First-principles data

We ran HSE06 on TaWMo14 (P4/mmm) and found that its density of states within about 0.4 eV of the Fermi level is 0.412 states/eV per atom. We ran r²SCAN on a neutral Al vacancy (site 2 of 2) in vanadium aluminum oxide VAl4O7 (Cmcm) (48-atom cell) and found that its mean outward shift of the defect site's first shell of neighbours is 0.335 Å and its largest shift of a host atom is 0.487 Å. We ran HSE06 on the Ti-Ga compound TiGa (P-1) and found that its density of states within about 0.4 eV of the Fermi level is 0.552 states/eV per atom. When YScTaNbO8 (P2) is calculated with MACE-MPA-0 (machine-learned potential), the shear modulus (Hill average) is 49.33 GPa, the Young's modulus (Hill average) is 132.1 GPa, the highest zone-centre vibration of the computed cell is 779.1 cm⁻¹, the energy of mixing from YScTa2O8 and YScNb2O8 in the P2 structure is -1.144 meV/atom, the Poisson's ratio (Hill average) is 0.339 and the longitudinal speed of sound in a polycrystal is 5.878 km/s. When the Zr-V-Ru compound ZrV2Ru3 (P4/mmm) is calculated with SevenNet-0 (machine-learned potential), the elastic constant C44 is 34.94 GPa, the Poisson's ratio (Hill average) is 0.415, the longitudinal speed of sound in a polycrystal is 5.307 km/s, the transverse speed of sound in a polycrystal is 2.020 km/s and the elastic Debye temperature is 276.4 K. We ran PBEsol on the rubidium lithium chromium iodide Rb2LiCrI6 (P-3m1) and found that its magnetic moment is 0.30 μB/atom. When Ag4Hg2SeSI4 (Cm) is calculated with HSE06, the electron effective mass is 0.26 m_e. When a neutral Pd vacancy (site 3 of 3) in lanthanum palladium gallium silicide La2Pd4Ga3Si (C222) (30-atom cell) is calculated with PBEsol, the density of states within about 0.4 eV of the Fermi level is 0.637 states/eV per atom.